Simulation summary

formula	case	theory	remark	result
gas-phase dissociative electron attachment e⁻ + HfPh(OMe)3 → Hf(OMe)3⁻ + Ph	-	PBE0-D3(BJ)//ωB97X-D3(BJ)	not checked against measurements	0 K thermochemical limit for the reaction 3.43 eV
Ga/Cl co-substituted anatase TiO₂ with 2 Ga on the Ti sublattice and 2 Cl on the O sublattice per 8 f.u.	fully optimized lattice, most stable atomic arrangement found	r2SCAN+rVV10	this method missed its lab check; the anatase cell is probably only metastable; these methods wrongly put other TiO2 phases below rutile	energy difference ΔE relative to the rutile structure 11.2 meV per formula unit
bare Cu(111)	N atom (in C6H18N3Ti; bonded to 2 C and Ti; one of 3 alike) of the adsorbed product of the step Ti(NMe2)4 → Ti(NMe2)3* + NMe2*, coverage 1.14 per nm²	r2SCAN+rVV10	the product may have lower forms	shortest N–C bond length 1.44 Å; longest N–C bond length 1.45 Å; internuclear distance of the nitrogen-titanium bond 1.90 Å; height along the surface normal, measured from the adsorbate-free slab's topmost heavy atom 3.2 Å
wurtzite AlN co-doped with Mg (8.33% of cation sites) and Si (8.33% of cation sites)	(0001) layer biaxially strained by -2%, one Al₄₀Mg₄Si₄N₄₈ quasirandom cell, no configurational averaging	r2SCAN+rVV10	-	mass per unit volume 3.349 g/cc; effective polar optical phonon frequency in the plane normal to c 697 cm-1; effective frequency of polar phonons polarised along c 640 cm-1